Calculated properties

(001) Hf4 N5 surface in No. 87 by DFT-LDA → work function 3.31 eV
N1 Sc2 in No. 166 by r²SCAN → net magnetic moment 0.00 μB/atom
Al2 B2 Ba1 O7 in No. 155 by r²SCAN → elongation of the equilibrium shape 1, flatness of the equilibrium shape 1.32, share of the equilibrium shape on its main form of face 81 %, mean surface energy of the equilibrium shape 0.84 J/m², formation energy of a 5 nm particle -2.949 eV per atom, sphericity of the equilibrium shape 0.843
V2Mn3Ga in P-3m1, (11-20) surface, slab: large by r²SCAN → adsorption energy of H by r2SCAN -0.914 eV, adsorption energy of CO by r2SCAN -1.95 eV, adsorption energy of H less that of CO by r2SCAN 1.03 eV